- Bi2Te2S, sheet: HSE06@PBE ionization energy 5.7 eV
- dibismuth tritelluride, free-standing 2D crystal, bilayer, one layer rotated by 180°, Te directly above Te: LDA ionization energy 5.3 eV
- BiSbSe<sub>2</sub>Te, free-standing 2D crystal: PBE+D3(BJ) ionization energy 5.6 eV
- MoSeTe, free-standing 2D crystal: LDA (remark: doubtful) ionization energy 5.7 eV
- GeBiSbTe4, atomically thin sheet, bilayer, 0° twist, Te atop Te: LDA (remark: doubtful) ionization energy 5.4 eV
- stannic sulfide, free-standing 2D crystal, 2L, parallel orientation, S eclipsing S: PBE+D3(BJ) ionization energy 6.7 eV
- In<sub>2</sub>SeS, free-standing 2D crystal, 180°-twisted bilayer, Se-on-In stacking: PBE+D3(BJ) (remark: doubtful) ionization energy 6.0 eV
- tungsten(IV) selenide, free-standing 2D crystal, bilayer, 180° twist, Se above a hollow site: LDA ionization energy 5.3 eV
- indium(II) sulfide, free-standing 2D crystal, bilayer, 180° twist, S above a hollow site: LDA ionization energy 6.2 eV
- ScSbTe<sub>3</sub>, free-standing 2D crystal, parallel-stacked bilayer, Te on top of Sb: r2SCAN+D3(BJ) (remark: doubtful) ionization energy 3.5 eV
- MoS2, sheet, two layers, parallel, S over S: HSE06 ionization energy 6.1 eV
- tungsten(IV) sulfide, free-standing 2D crystal, 2L, parallel orientation, S eclipsing S: HSE06@PBE ionization energy 5.7 eV
- boron monophosphide, free-standing 2D crystal: LDA ionization energy 5.3 eV
- ScSbSe<sub>2</sub>Te, free-standing 2D crystal: revTPSS (remark: doubtful) ionization energy 4.6 eV
- GeBi<sub>2</sub>Te<sub>4</sub>, free-standing 2D crystal: LDA (remark: doubtful) ionization energy 4.8 eV
- WSSe, sheet, two layers, turned 180°, Se over S: r2SCAN+rVV10 (remark: doubtful) ionization energy 6.0 eV
- gallium monoselenide, free-standing 2D crystal, bilayer, 180° twist, Se above a hollow site: HSE06 ionization energy 5.9 eV
- Ge2SbBiSe5, sheet, two layers, turned 180°, Se over a deeper Se: LDA (remark: doubtful) ionization energy 5.3 eV
- Ga<sub>2</sub>TeSe, free-standing 2D crystal, parallel-stacked bilayer, Te on top of Ga: PBE+D3(BJ) (remark: doubtful) ionization energy 5.5 eV
- BiSbSTe<sub>2</sub>, free-standing 2D crystal, 180°-twisted bilayer, Te-on-Sb stacking: PBE+D3(BJ) (remark: doubtful) ionization energy 4.9 eV
- Sb<sub>2</sub>SeTe<sub>2</sub>, free-standing 2D crystal, 180°-twisted bilayer, Se-on-Sb stacking: LDA (remark: doubtful) ionization energy 4.7 eV
- Ga<sub>2</sub>SeS, free-standing 2D crystal, bilayer, parallel stacking, S above a hollow site: LDA (remark: doubtful) ionization energy 5.6 eV
- platinum(IV) selenide, free-standing 2D crystal, two stacked monolayers, same orientation, selenium above deeper-lying selenium: LDA ionization energy 5.0 eV
- tungsten(IV) telluride, free-standing 2D crystal, 180°-twisted bilayer, Te-on-W stacking: LDA ionization energy 4.2 eV
- cadmium diiodide, free-standing 2D crystal, bilayer, one layer rotated by 180°, I directly above I: LDA ionization energy 6.3 eV
- GeScSbSe<sub>4</sub>, free-standing 2D crystal, 180°-twisted bilayer, Se-on-Sb stacking: LDA ionization energy 5.2 eV
- Bi<sub>2</sub>Se<sub>2</sub>Te, free-standing 2D crystal, 180°-twisted bilayer, Se-on-Te stacking: vdW-DF-cx ionization energy 5.6 eV
- MnBi2Te4, sheet: rSCAN ionization energy 5.0 eV
- indium(II) selenide, free-standing 2D crystal, bilayer, parallel stacking, Se above a hollow site: PBE+D3 ionization energy 5.7 eV
- stannic selenide, free-standing 2D crystal, two stacked monolayers, same orientation, selenium above deeper-lying selenium: r2SCAN+D3(BJ) ionization energy 6.3 eV
- hafnium(IV) selenide, free-standing 2D crystal, bilayer, one layer rotated by 180°, Se directly above Se: PBE+D3(BJ) ionization energy 6.1 eV
- gallium monosulfide, free-standing 2D crystal, bilayer, 180° twist, S above a hollow site: PBE+D3 ionization energy 6.0 eV